First-principles data

[RPBE at r2SCAN's lattice] zinc-blende GaAs [F-43m], interstitial N, charge -1, Cs symmetry: N–As bond length at the defect (64-site supercell, single k-point) = 1.866 Å